DFT results

Crystal & Case & Theory & Remark & Result \\
\hline
amorphous indium gallium zinc oxide (In:Ga:Zn = 3:1:1 in atomic ratio) with interstitial hydrogen & independent structural model 5 with 168 atoms & HSE06 + transition-state theory with r2SCAN prefactors & a learned potential made the glass; the activation energy is too high, to judge by measurements & log₁₀(D / cm² s⁻¹) in charge state +1 at 100 °C -17.3; log₁₀(D / cm² s⁻¹) in charge state +1 at 200 °C -13.9; log₁₀(D / cm² s⁻¹) in charge state +1 at 300 °C -11.7 \\
interstitial H in non-crystalline In-Sn oxide of metal ratio In:Sn = 9:1 & independent structural model 3 with 153 atoms & r2SCAN + transition-state theory & a learned potential made the glass; the activation energy is too high, to judge by measurements on In-Ga-Zn oxides & log₁₀(D / cm² s⁻¹) in charge state +1 at 100 °C -17.6; log₁₀(D / cm² s⁻¹) in charge state +1 at 200 °C -14.0; log₁₀(D / cm² s⁻¹) in charge state +1 at 300 °C -11.7; log₁₀(D / cm² s⁻¹) in charge state +1 at 400 °C -10.1 \\
interstitial H in amorphous In-Ga-Sn-Zn oxide (In:Ga:Sn:Zn = 2:1:1:2) & 145-atom sample no. 2 & HSE06 (relaxed in HSE06) + transition-state theory with r2SCAN prefactors & a learned potential made the glass; the activation energy is too high, to judge by measurements on In-Ga-Zn oxides & log₁₀(D / cm² s⁻¹) in charge state +1 at 100 °C -18.4; log₁₀(D / cm² s⁻¹) in charge state +1 at 200 °C -14.8; log₁₀(D / cm² s⁻¹) in charge state +1 at 300 °C -12.4; log₁₀(D / cm² s⁻¹) in charge state +1 at 400 °C -10.7 \\
interstitial H in non-crystalline Ga-Zn oxide of metal ratio Ga:Zn = 2:1 & independent structural model 8 with 168 atoms & DD-PBE0 + transition-state theory with r2SCAN prefactors & a learned potential made the glass; the activation energy is too high, to judge by measurements & log10 of the effective defect diffusivity in cm²/s at 300 °C, Fermi level at the conduction band minimum, including trapping at charge -1 -20.8; log10 of the effective defect diffusivity in cm²/s at 400 °C, Fermi level at the conduction band minimum, including trapping at charge -1 -17.9 \\
amorphous indium gallium magnesium oxide (In:Ga:Mg = 1:1:1 in atomic ratio) with interstitial hydrogen & independent structural model 4 with 154 atoms & HSE06 (relaxed in HSE06) + transition-state theory with r2SCAN prefactors & a learned potential made the glass; the activation energy is too high, to judge by measurements on In-Ga-Zn oxides & log₁₀(D / cm² s⁻¹) in charge state +1 at 100 °C -19.8; log₁₀(D / cm² s⁻¹) in charge state +1 at 200 °C -15.7; log₁₀(D / cm² s⁻¹) in charge state +1 at 300 °C -13.1; log₁₀(D / cm² s⁻¹) in charge state +1 at 400 °C -11.2 \\
interstitial H in amorphous In-Ga oxide (In:Ga = 1:1) & 180-atom sample no. 1 & HSE06 + transition-state theory with r2SCAN prefactors & a learned potential made the glass; the activation energy is too high, to judge by measurements & log₁₀(D / cm² s⁻¹) in charge state +1 at 100 °C -19.0; log₁₀(D / cm² s⁻¹) in charge state +1 at 200 °C -15.1; log₁₀(D / cm² s⁻¹) in charge state +1 at 300 °C -12.8; log₁₀(D / cm² s⁻¹) in charge state +1 at 400 °C -11.1 \\
interstitial H in amorphous In-Ga-Sn oxide (In:Ga:Sn = 4:1:1) & 155-atom sample no. 1 & HISS + transition-state theory with r2SCAN prefactors & a learned potential made the glass; the activation energy is too high, to judge by measurements on In-Ga-Zn oxides & log₁₀(D / cm² s⁻¹) in charge state +1 at 100 °C -19.3; log₁₀(D / cm² s⁻¹) in charge state +1 at 200 °C -15.5; log₁₀(D / cm² s⁻¹) in charge state +1 at 300 °C -13.0; log₁₀(D / cm² s⁻¹) in charge state +1 at 400 °C -11.3 \\
interstitial H in non-crystalline In-Hf oxide of metal ratio In:Hf = 5:1 & independent structural model 6 with 155 atoms & HSE06 (relaxed in HSE06) + transition-state theory with r2SCAN prefactors & a learned potential made the glass; the activation energy is too high, to judge by measurements on In-Ga-Zn oxides & log₁₀(D / cm² s⁻¹) in charge state +1 at 100 °C -21.9; log₁₀(D / cm² s⁻¹) in charge state +1 at 200 °C -17.3; log₁₀(D / cm² s⁻¹) in charge state +1 at 300 °C -14.2; log₁₀(D / cm² s⁻¹) in charge state +1 at 400 °C -12.1 \\
low-density a-InGaZnO4 containing one V_O, ρ = 5.24 g cm⁻³ & independent structural model 6 with 168 atoms & HSE06 (relaxed in HSE06) + transition-state theory with r2SCAN prefactors & a learned potential made the glass; not checked against measurements; corrected for the glass's own relaxation & log₁₀(D / cm² s⁻¹) in charge state +2 at 100 °C -25.3; log₁₀(D / cm² s⁻¹) in charge state +2 at 200 °C -19.9 \\
interstitial H in non-crystalline In-W oxide of metal ratio In:W = 14:1 & independent structural model 2 with 156 atoms & HSE06 + transition-state theory with r2SCAN prefactors & a learned potential made the glass; the activation energy is too high, to judge by measurements on In-Ga-Zn oxides & log₁₀(D / cm² s⁻¹) in charge state +1 at 100 °C -14.7; log₁₀(D / cm² s⁻¹) in charge state +1 at 200 °C -11.9; log₁₀(D / cm² s⁻¹) in charge state +1 at 300 °C -10.0; log₁₀(D / cm² s⁻¹) in charge state +1 at 400 °C -8.7 \\
amorphous indium gallium zinc oxide (In:Ga:Zn = 2:2:1 in atomic ratio) with interstitial hydrogen & sample mean & DD-PBE0 + transition-state theory with r2SCAN prefactors & a learned potential made the glass; the activation energy is too high, to judge by measurements & log10 of the effective defect diffusivity in cm²/s at 100 °C, Fermi level at the conduction band minimum, including trapping at charge -1 -18.7; log10 of the effective defect diffusivity in cm²/s at 200 °C, Fermi level at the conduction band minimum, including trapping at charge -1 -15.0; log10 of the effective defect diffusivity in cm²/s at 300 °C, Fermi level at the conduction band minimum, including trapping at charge -1 -12.6; log10 of the effective defect diffusivity in cm²/s at 400 °C, Fermi level at the conduction band minimum, including trapping at charge -1 -11.0 \\